DFT results

MN12-SX run on ZrHf2Se3S3 (Cm, No. 8) finished: calculated E_gap = 1.56 eV
DFT (r2SCAN) run on Sc2IrO6(001) surface (P42/mnm, No. 136), 9.3 Å thick film finished: average DOS within approximately ±0.2 eV of the Fermi level = 0.776 states/eV per atom
DFT (PBEsol) run on ordered BiSbS1.5Se1.5, tin dopant on an antimony site (Sn_Sb) (6-fold site) in a sheet, 1/12 substitution (remark: doubtful) finished: ionization potential = 4.88 eV
DFT (LDA) run on HfZrMn3Ge4 (Fmm2) (remark: doubtful: it includes the strain energy of another functional's geometry) finished: ΔEf = -0.43 eV/atom
DFT (PBEsol) run on PtCoO2 (R-3m, No. 166), cadmium dopant on a cobalt site (Cd_Co), 1/7 substitution finished: substitution energy E_sub = 2.53 eV
DFT (PBEsol) run on RhPtCu2 (R3m, No. 160) finished: average DOS within approximately ±0.2 eV of the Fermi level = 1.142 states/eV per atom, average Fermi velocity = 2.844 10⁵ m/s, polycrystalline shear modulus in the Voigt-Reuss-Hill approximation = 85.38 GPa, VRH-averaged elastic modulus E = 227.5 GPa, C11 = 392.5 GPa, C12 = 175.3 GPa
DFT (r2SCAN) run on CaYPt4Sn2 (P-6m2, No. 187), neutral tin vacancy (V_Sn), cell size N_atoms = 32 finished: average DOS within approximately ±0.4 eV of the Fermi level = 0.454 states/eV per atom
N12 run on Zr5Sn3S (P63/mcm, No. 193), neutral native tin interstitial (Sn_i), cell size N_atoms = 36 (remark: doubtful: the average over energy may be far from the value at the Fermi level itself, and can even change the other way) finished: average DOS within approximately ±0.4 eV of the Fermi level = 0.508 states/eV per atom
PBEsol+DMFT run on Ta2RuCo3 (P63/mmc, No. 194), neutral ruthenium vacancy (V_Ru), cell size N_atoms = 36 finished: highest long-lived on-site d-electron moment in the paramagnetic (PM) phase = 0.387 μ_B, largest instantaneous d-shell magnetic moment = 1.521 μ_B
vdW-DF2 run on Ba2FeNbO6 (BFN) (Fm-3m, No. 225), sulfur dopant on an oxygen site (S_O), 1/24 substitution (remark: not the ground state) finished: total magnetic moment per cell = 20 μ_B, maximum local spin moment = 3.895 μ_B
MACE-MPA-0 (machine-learned potential) run on γ-titanium monoaluminide (P4/mmm, No. 123), germanium dopant on an aluminum site (Ge_Al), 1/16 substitution finished: substitution energy E_sub = -0.25 eV
DFT (LDA) run on La2Ru2Al (C2/c, No. 15) (remark: doubtful: it includes the strain energy of another functional's geometry) finished: ΔEf = -0.34 eV/atom
hybrid DFT (HSE06) run on Mg4Pt2PdAu(10-10) surface (R-3m, No. 166), 3.9 Å thick film finished: vacuum work function = 3.81 eV
rVV10 run on SnZnTe2 (P63mc, No. 186), 2D slab, 2 ML (remark: doubtful) finished: ionization potential = 5.73 eV
r2SCAN+D3(BJ) run on TiP2O6F2 (P-3, No. 147), 2D slab, 2 ML finished: ionization potential = 8.81 eV
optB88-vdW run on HfPt4S4Se6 (Cm, No. 8), 2D slab, layer number N = 1 finished: directionally averaged hole effective mass (harmonic mean) = 0.246 m₀